DFT results

According to r2SCAN+rVV10, Ca₂ZnSb₂ (#72) has an averaged Ca self-IFC of 57 N/m, an averaged Zn self-IFC of 84 N/m and an averaged Sb self-IFC of 90 N/m.
At the r2SCAN + spin-orbit coupling level, holes in NH₄NaPO₃F·H₂O (#7) (remark: The holes are so heavy that they may hop rather than move in bands, which the calculation assumes) shows a maximum S²σ/τ at room temperature of 3.6 ×10¹⁰ W/(m K² s), a maximum S²σ/τ at 600 K of 2.4 ×10¹⁰ W/(m K² s) and a maximum S²σ/τ at 900 K of 1.7 ×10¹⁰ W/(m K² s).
According to HSE06 + spin-orbit coupling, holes in Na2Sn(C2O4)2 (C2/c) has a thermoelectric power (TEP) at room temperature with doping of 1e+18 per cubic centimetre of 746 μV K⁻¹, a thermoelectric power (TEP) at room temperature with doping of 1e+19 per cubic centimetre of 547 μV K⁻¹, a thermoelectric power (TEP) at room temperature with doping of 1e+20 per cubic centimetre of 349 μV K⁻¹ and a thermoelectric power (TEP) at room temperature with doping of 1e+21 per cubic centimetre of 148 μV K⁻¹.
At the HSE06 + spin-orbit coupling level, Sc₄C₃ (#220) shows a σ/τ at zero doping and T = 600 K of 0.00047 ×10¹⁸ per Ω m s and a σ/τ at zero doping and T = 900 K of 0.026 ×10¹⁸ per Ω m s.
According to r2SCAN+U, BaMo(BO₃)₂ (#2) has an averaged Ba self-IFC of 81 N/m, an averaged Mo self-IFC of 474 N/m, an averaged B self-IFC of 606 N/m and an averaged O self-IFC of 322 N/m.
At the r2SCAN + spin-orbit coupling level, electrons in the conduction band of M-type lutetium tantalate (#15) shows a thermoelectric power (TEP) at 900 K with doping of 1e+18 per cubic centimetre of -797 μV K⁻¹, a thermoelectric power (TEP) at 900 K with doping of 1e+19 per cubic centimetre of -598 μV K⁻¹, a thermoelectric power (TEP) at 900 K with doping of 1e+20 per cubic centimetre of -400 μV K⁻¹ and a thermoelectric power (TEP) at 900 K with doping of 1e+21 per cubic centimetre of -207 μV K⁻¹.
At the r2SCAN + spin-orbit coupling level, electrons in the conduction band of rock-salt thulium bismuthide (remark: The undoped crystal's own electrons and holes change the coefficient by 10 μV/K or more up to 10²¹ per cm³ at 300 K, up to 10²¹ at 600 K and up to 10²¹ at 900 K, and the second set's often at heavier doping and lower temperature too. Those values hang on the overlap, and on giving electrons and holes the same relaxation time. r2SCAN can close a real gap. In the DFT code and without spin-orbit coupling, HSE06 gives these bands no gap) shows a maximum S²σ/τ at room temperature of 1.2 ×10¹⁰ W/(m K² s), a maximum S²σ/τ at 600 K of 4.7 ×10¹⁰ W/(m K² s) and a maximum S²σ/τ at 900 K of 10 ×10¹⁰ W/(m K² s).
According to r2SCAN + spin-orbit coupling, TlScSe2 (R-3m) (remark: The undoped crystal's own electrons and holes change the coefficient by 10 μV/K or more up to 10¹⁸ per cm³ at 900 K, and the second set's often at heavier doping and lower temperature too. Those values hang on the gap, and on giving electrons and holes the same relaxation time. r2SCAN usually makes a gap too narrow. HSE06 gives these bands a gap of 0.88 eV) has a σ/τ at zero doping and T = 600 K of 0.0088 ×10¹⁸ per Ω m s and a σ/τ at zero doping and T = 900 K of 0.16 ×10¹⁸ per Ω m s.